Simulation summary

formula; symmetry; system; method; result
RuFeCoGa; P4/nmm; -; PBEsol+SOC; net magnetization 1.0 μ_B/atom
orthorhombic LaLuSi2; Amm2; -; HSEsol; volume per atom 23 Å3/atom
rhombohedral SSe9Ta4W; R3m; -; rVV10; E_form -0.7 eV/atom
monoclinic Co2Mg3Sc2; C2/m; -; MACE-MPA-0 (machine-learned potential); "GH 21.41 GPa; Hill-averaged Young's modulus 57.20 GPa; ν (Hill average) 0.336; polycrystalline longitudinal elastic wave velocity vl 4.949 km/s; speed of sound (shear waves, polycrystal) 2.459 km/s; θD from elastic constants 308.9 K"
rhombohedral BiGaNi2O6; R3; -3.6% equibiaxial strain in (11-20); HSE06 hybrid DFT; "maximum site-projected spin moment 1.678 μB; energy difference ΔE with respect to the unstrained lattice 23.85 meV atom⁻¹; ⟨σ∥⟩ (tension positive) -10.54 GPa"
trigonal Al3NP2; P3m1; with the lattice vectors of Ga3NP2; PET-OMat-S (machine-learned potential); "GH 42.58 GPa; Hill-averaged Young's modulus 109.2 GPa; elastic modulus C11 130.7 GPa; elastic modulus C12 58.33 GPa; elastic modulus C13 46.46 GPa; elastic modulus C33 196.7 GPa"
orthorhombic Pb5Ti3; Pmmm; -; r2SCAN meta-GGA; mean density of states in a window of roughly ±0.2 eV centred on EF 0.593 states/eV per atom
tetragonal Pt3Ru; P4/nmm; external pressure of 2.5 GPa; r2SCAN meta-GGA; "unit-cell edge length a 2.730 Å; unit-cell parameter c 15.84 Å; mass density 19.31 g/cm³; mean nearest-neighbour (NN) spacing 2.697 Å; smallest first-neighbour distance of ruthenium 2.598 Å; longest Ru–neighbour distance in the first coordination sphere 2.755 Å"